First-principles data

Experiment gives NbS3 (distorted ZrSe3 type, P-1) a density of 4.143 g/cm³.
Task: estimate the r2SCAN+rVV10 result for niobium trisulfide-HP in P2_1/m.
Answer: calculated density 4.24 g/cc, energy relative to competing phases 46 meV per atom, energy of cohesion 4.93 eV/atom and DOS at E_F 0.09 per eV per atom

Q: What does r²SCAN give for GaZr3N5 in P2_1/c?
A: The net magnetic moment μ is 0.00 μB per atom.

Q: What does r2SCAN+rVV10 give for Cs2KMg3P3 in P4/nmm?
A: The enthalpy of formation is -0.81 eV/atom.

Q: What does r²SCAN give for MgHfZn2 in R3m?
A: The mean atomic volume is 17.7 Å³/atom.

Task: estimate the r²SCAN result for SrCuO in Cmcm.
Answer: calculated density 5.85 g/cc, energy relative to competing phases 115 meV per atom, energy of cohesion 4.71 eV/atom and DOS at E_F 0.11 per eV per atom

Task: estimate the r²SCAN result for InTiN2 in P3.
Answer: calculated density 6.17 g/cc, energy relative to competing phases 65 meV per atom, energy of cohesion 5.14 eV/atom and DOS at E_F 0.19 per eV per atom

Q: What does r2SCAN+rVV10 give for AgZnBSe3 in I-4?
A: The mean atomic volume is 20.1 Å³/atom.

Q: What does r²SCAN give for the (01-15) surface of SrAlC2 in R-3m?
A: The surface energy per unit area is 0.62 J m⁻².

Q: What does r2SCAN+rVV10 give for Mg2Ga2PN5 in P21?
A: The net magnetic moment μ is 0.00 μB per atom.

Task: estimate the r2SCAN with the coupling to phonons result for Cr5B3 in I4/mcm.
Answer: electronic specific heat coefficient γ calculated with r2SCAN 20.11 mJ/(mol K²)

Q: What does r²SCAN give for CaMn4Fe3O12 in Im-3?
A: The maximum magnetic moment on an individual atom is 3.58 Bohr magnetons, the spontaneous magnetization is 0.00 T, the abs((N_↑ − N_↓)/(N_↑ + N_↓)) at E_F is 100 % and the FM stabilisation energy against the most favourable competing order is -94 meV per magnetic atom.

Q: What does r2SCAN+rVV10 give for ZnV2OTe2 in I-4m2?
A: The calculated density is 5.93 g/cc, the energy relative to competing phases is 207 meV per atom and the energy of cohesion is 4.17 eV/atom.